Simulation summary

Crystal & System & Method & Remark & Overall ESR hyperfine broadening from In, Ga and H nuclei (standard deviation σ) [mT] & Square root of the second central moment of the full EPR spectrum due to In, Ga and H hyperfine interactions without the nucleus contributing most [mT] & Unpaired-spin participation ratio relative to the cell size (about 170 atoms) \\
\hline
amorphous InGaZnO4 (cooled at 270 K/ps) & O vacancy (charge +1; the missing O was bonded to 2 In and 2 Zn; nearest metals Zn at 1.8 Å, In at 2.0 Å, Zn at 2.1 Å, In at 2.4 Å and Ga at 3.4 Å) & HSE06 on r²SCAN geometries & not checked against measurements; a learned potential made the glass; it may ionize in a larger cell; this form is never the stable one in HSE06 & 264.2 & 34.8 & 0.067 \\